Simulation summary

Formula & Symmetry & System & Functional & N(E) within ~0.2 eV of EF [states/eV per atom] & E_strain [meV/atom] & Mean in-plane normal stress in the tension-positive convention [GPa] \\
\hline
orthorhombic Ag2Al & Pmmn & under biaxial strain of -1% in the (001) plane & DFT-LDA & 0.306 & 1.699 & -2.033 \\